r2SCAN+rVV10 predicts that wurtzite ZnS doped with 33.3% Cd on the cation sites (stress-free, one quasi-random Zn32Cd16S48 cell) has an average Born effective charge of Zn perpendicular to the c axis of 1.97 e, an average Born effective charge of Zn, ∥ c of 2.06 e, an average Born effective charge of Cd perpendicular to the c axis of 2.07 e, an average Born effective charge of Cd, ∥ c of 2.17 e, an average Born effective charge of S perpendicular to the c axis of -2.00 e and an average Born effective charge of S, ∥ c of -2.10 e.